First-principles data

## CsK2Na3Br6 [C2/m]
r²SCAN+rVV10 results
field gradient Vzz (Cs): -6.88 ×10²¹ V/m²
field gradient's asymmetry (Cs): 0.62
quadrupole coupling size (Cs): 0.571 MHz
highest NQR line (Cs): 0.117 MHz
field gradient Vzz (K): -1.08 ×10²¹ V/m²
field gradient's asymmetry (K): 0.31

## Rb2NaCeAt6 [Fm-3m]
r²SCAN+rVV10 results
energy above hull: 87 meV/atom
density: 5.31 g/cm³